Simulation summary

Crystal	Symmetry	Case	Theory	Remark	ΔE$_{sub}$ [eV]
HgZnSSe	No. 8	Te$_{S}$ center (next to 1 Hg and 3 Zn), 1/9 substitution	HSE06	-	0.2
cobalt sulfarsenide	No. 31	Se$_{S}$ center, 1/8 substitution	LDA	doubtful: it includes the strain energy of another functional's geometry	0.7
monoclinic InVO4	C2/m	Ga substituting for In (site 2 of 2), 1 in 4	r2SCAN+D3(BJ)	-	0.0
ZnAl$_{2}$SnN$_{4}$	No. 6	In$_{Sn}$ center, 1/4 substitution	PBEsol	doubtful	1.1
HfSnPt$_{2}$Se$_{8}$	No. 10	Fe$_{Pt}$ center (site 2 of 2), 1/4 substitution	MS2	doubtful: it includes the strain energy of another functional's geometry	0.3
Ta$_{2}$WV$_{3}$C$_{6}$	No. 2	Ti$_{V}$ center (site 2 of 2), 1/6 substitution	SevenNet-0 (machine-learned potential)	-	-1.0
ThCo2P2	P4/nmm	As substituting for P (4-fold site), 1 in 12	r2SCAN+rVV10	doubtful: it includes the strain energy of another functional's geometry	0.8
TaW$_{7}$	No. 123	Zr$_{Ta}$ center, 1/4 substitution	r2SCAN+rVV10	-	0.7
La2ZnGe	Fm-3m	Gd substituting for La, 1 in 16	PET-OMat-S (machine-learned potential)	-	0.1
Ga2B4As3Sb3	P3m1	Be substituting for B (site 3 of 4), 1 in 12	PBEsol	doubtful	-0.2
Mo$_{2}$Sb$_{3}$	No. 12	Sn$_{Sb}$ center (site 3 of 3), 1/18 substitution	r²SCAN	-	0.1
Hg3AsS4Br	P63mc	Tl substituting for Hg, 1 in 12	vdW-DF-C09	doubtful: it includes the strain energy of another functional's geometry	0.6
NbPdCu$_{4}$	No. 216	Mo$_{Nb}$ center, 1/4 substitution	optB88-vdW	doubtful: it includes the strain energy of another functional's geometry	1.4
NaCdSb	No. 129	Cu$_{Cd}$ center, 1/8 substitution	HSE06	doubtful: it includes the strain energy of another functional's geometry	0.5
Pt2AuCu5	I4/mmm	Co substituting for Cu (next to 8 Cu and 4 Pt), 1 in 20	r2SCAN+rVV10	-	0.5
Ti3Al	P63/mmc	Hg substituting for Al, 1 in 12	r2SCAN+rVV10	-	1.0